- Mg3Zn4CdS2Se2Te4 in P1: vdW-DF2 (remark: doubtful: it includes the strain energy of another functional's geometry) E<sub>form</sub> -0.8 eV per atom
- NbCr6SnGe5 in P-6m2: MACE-MPA-0 (machine-learned potential) E<sub>form</sub> 0.0 eV per atom
- Ti3Ru2NiGa2Al in Amm2: r²SCAN E<sub>form</sub> -0.6 eV per atom
- orthorhombic potassium thallium bromide (KTl<sub>2</sub>Br<sub>3</sub>) in Immm: r2SCAN+SOC (remark: doubtful: it includes the strain energy of another functional's geometry) E<sub>form</sub> -1.3 eV per atom
- Sc4Pd2Al in R-3m: HSE06 (remark: doubtful: it includes the strain energy of another functional's geometry) E<sub>form</sub> -0.7 eV per atom
- cubic Ir<sub>4</sub>W<sub>3</sub>MoZr<sub>4</sub>Hf<sub>4</sub> in P-43m: r2SCAN+SOC E<sub>form</sub> -0.5 eV per atom
- trigonal Co-Ag-Cu compound CoAg<sub>2</sub>Cu in P3m1: MS-PBEl (remark: doubtful: it includes the strain energy of another functional's geometry) E<sub>form</sub> 0.2 eV per atom
- Pb2Sn2HgS5 in Cm: r2SCAN+SOC (remark: doubtful: it includes the strain energy of another functional's geometry) E<sub>form</sub> -0.4 eV per atom
- monoclinic Zn<sub>2</sub>SiF<sub>8</sub> in C2/m: PET-MAD-S 1.6 (machine-learned potential) E<sub>form</sub> -2.9 eV per atom
- tetragonal Zr-Ni-In compound ZrNi<sub>2</sub>In<sub>5</sub> in I4/mmm: HSE06 (remark: doubtful: it includes the strain energy of another functional's geometry) E<sub>form</sub> -0.3 eV per atom
- monoclinic Mg<sub>2</sub>Ge<sub>3</sub>O<sub>8</sub> in C2/m: MS2 (remark: doubtful: it includes the strain energy of another functional's geometry) E<sub>form</sub> -2.1 eV per atom
- tetragonal Ti-Ni-Ga compound Ti<sub>5</sub>NiGa<sub>4</sub> in P4/mmm: MACE-MPA-0 (machine-learned potential) E<sub>form</sub> -0.5 eV per atom
- monoclinic BiSc<sub>4</sub>SbS<sub>2</sub> in C2/c: r²SCAN E<sub>form</sub> -1.5 eV per atom
- orthorhombic strontium lead zirconium selenide (SrPbZr<sub>2</sub>Se<sub>6</sub>) in Pmn2<sub>1</sub>: SevenNet-l3i5 (machine-learned potential) E<sub>form</sub> -1.3 eV per atom
- tetragonal Ag-Cu-Al compound AgCu<sub>2</sub>Al in P4mm: SevenNet-0 (machine-learned potential) (remark: doubtful: it relaxed to a cell whose proportions differ from the given one's by over 8%) E<sub>form</sub> -0.1 eV per atom
- orthorhombic La-Ru-Ir compound La<sub>4</sub>RuIr in Cmmm: r2SCAN+SOC E<sub>form</sub> -0.5 eV per atom
- hexagonal InTi<sub>4</sub>SbN<sub>2</sub> in P-6m2: PBEsol E<sub>form</sub> -1.2 eV per atom
- Sr5N2Se2 in C2/m: LDA (remark: doubtful: it includes the strain energy of another functional's geometry) E<sub>form</sub> -1.3 eV per atom
- ScRhCuSi2 in I-4m2: HSE06 (remark: doubtful: it includes the strain energy of another functional's geometry) E<sub>form</sub> -0.8 eV per atom
- monoclinic Cr-Fe-Co compound Cr<sub>3</sub>FeCo<sub>8</sub> in Cm: MACE-MPA-0 (machine-learned potential) E<sub>form</sub> 0.0 eV per atom
- trigonal magnesium lanthanum nickel arsenide (MgLaNi<sub>2</sub>As<sub>2</sub>) in P-3m1: SevenNet-l3i5 (machine-learned potential) E<sub>form</sub> -0.8 eV per atom
- monoclinic GaSi<sub>3</sub>C<sub>3</sub>N in Pm: rev-vdW-DF2 E<sub>form</sub> -0.4 eV per atom
- triclinic cobalt nickel vanadium selenide (CoNiV<sub>4</sub>Se<sub>8</sub>) in P-1: r²SCAN E<sub>form</sub> -0.7 eV per atom
- monoclinic PtHfSe<sub>3</sub>Te in Cm, isolated sheet, 1L nanosheet: vdW-DF2 (remark: doubtful: it includes the strain energy of another functional's geometry) E<sub>form</sub> -0.6 eV per atom